monoclinic ZrO2 (No. 14), (La_{Zr}–N_{O}) defect complex, charge +3, spin 1/2, on the O site with 3 Zr at a mean 2.09 Å, about C1 symmetry, nucleus: Zr with 7 O at 2.04 to 2.31 Å, 3.08 Å from the atom with the most spin by DD-PBE0 on HSE06 geometries (remark: the isotropic part lacks core polarization) → axial ⁹¹Zr hyperfine coupling b (A∥ = a + 2b) -2.46 MHz